Ag8Cd (I4/mmm) by DFT-r2SCAN => formation energy -0.02 eV/atom